Simulation summary

When Mn3Fe2Si3 (P6_3/mcm) is calculated with r2SCAN, the avg. on-site spring constant k of Mn is 138 N/m, the avg. on-site spring constant k of Fe is 212 N/m and the avg. on-site spring constant k of Si is 190 N/m.